First-principles data

| Formula | Space group | Method | Remark | Result |
|---|---|---|---|---|
| ZnHfN2 | R-3m, #166 | TASK | - | hole mass (harmonic mean over directions) 0.577 m_e |
| Na2SnCl4F2 | C2/m | hybrid DFT (HSE06) | doubtful | hole mass (harmonic mean over directions) 2.216 m_e |
| Al2STe2 | Imm2, #44 | DFT-PBEsol | - | hole mass (harmonic mean over directions) 0.494 m_e; shear modulus (Hill average) 16.82 GPa; Young's modulus (Hill average) 41.17 GPa; Poisson's ratio (Hill average) 0.224; longitudinal speed of sound in a polycrystal 3.445 km/s |
| Al2CS | P-4m2, #115 | MS2 | - | hole mass (harmonic mean over directions) 0.490 m_e |
| NaSrP | F-43m | PBEsol+D3 | doubtful | hole mass (harmonic mean over directions) 1.203 m_e |
| SrPbSeO6 | P312, #149 | DFT (r2SCAN) | - | hole mass (harmonic mean over directions) 4.814 m_e |
| Rb3K3Te2F2 | Fmmm | TASK | - | hole mass (harmonic mean over directions) 0.943 m_e |
| B5N3PAs | Imm2, #44 | DFT (r2SCAN) | doubtful | hole mass (harmonic mean over directions) 0.283 m_e |
| NaLiSn2Br6 | R3, #146 | r2SCAN+D3(BJ)-ATM | - | hole mass (harmonic mean over directions) 1.032 m_e |
| CsRb2TlCl4 | I4/mmm, #139 | r2SCAN+D3(BJ)-ATM | - | hole mass (harmonic mean over directions) 0.728 m_e; highest zone-centre vibration of the computed cell 154.3 cm⁻¹ |
| SnSi5 | I-4m2 | mBJ | - | hole mass (harmonic mean over directions) 0.231 m_e |
| CdZn3SeTe3 | Amm2 | DFT-PBEsol | - | hole mass (harmonic mean over directions) 0.176 m_e; shear modulus (Hill average) 21.58 GPa; Young's modulus (Hill average) 56.71 GPa; Poisson's ratio (Hill average) 0.314; longitudinal speed of sound in a polycrystal 3.732 km/s |